r²SCAN+rVV10 predicts that the etch step (*Si)SiHCl2 + HCl(g) → *SiH + SiHCl3(g) (HCl breaking the last Si-Si back bond) on H-covered Si(111) with one adatom bound to each topmost Si (cell area 1.15 nm²) (remark: its k-points omit Γ, so the gap may be too wide) has a position of the slab's highest filled level prior to reaction, with the vacuum level set to zero of -5.31 eV, a vacuum-aligned LUMO level of the starting slab of -3.88 eV and a top of the slab's occupied states relative to vacuum at the end of the step, with any evolved gas removed of -5.05 eV.

r²SCAN+rVV10 gives the etch step (*CH2)(*O)2SiF + HCl(g) → (*CH2)(*O)SiClF + *OH (HCl breaking the Si-O back bond; CH2 in place of one of the site's O neighbours) on (101)-oriented α-cristobalite SiO2 with 4.9 single surface silanol groups per square nanometer (cell area 1.63 nm²) a position of the slab's highest filled level prior to reaction, with the vacuum level set to zero of -8.18 eV, a vacuum-aligned LUMO level of the starting slab of -1.49 eV and a dipole change Δμ per cell along the outward surface normal (TS minus starting surface) of -0.30 e Å.

r²SCAN+rVV10 gives HfO2 (amorphous, initially bare) after 2-for-1 substitution of Cl for O at 0.8 O sites per square nanometer (1.20 nm² supercell) (remark: one patch of a glass that a learned potential made) an Ev of the slab relative to E_vac of -7.55 eV and an E_LUMO − E_vac of the slab of -3.19 eV.

r²SCAN+rVV10 gives the etch step (*N)3Si(NH2) + HF(g) → (*N)2SiF(NH2) + *NH (HF breaking the Si-N back bond) on a-Si3N4 with 4.3 NH2/nm² and 4.3 NH/nm² (surface Si with pre-reaction bonds to N of 1.72, 1.75, 1.77 and 1.77 Å, of which the 1.77 Å one breaks, lateral cell area 1.16 nm²) (remark: one patch of a glass that a learned potential made; one site of one small amorphous model; the surface is metastable, as it has a lower form) a position of the slab's highest filled level prior to reaction, with the vacuum level set to zero of -4.52 eV and a vacuum-aligned LUMO level of the starting slab of -0.78 eV.